When Nb2WTaC4 (Cm) is calculated with HSE06 hybrid DFT, the volume is 11.1 Å^3/atom.
We ran rVV10 on monoclinic Nb₂S₃Se (Pm) and found that its density of states within about 0.2 eV of the Fermi energy is 0.919 states/eV per atom.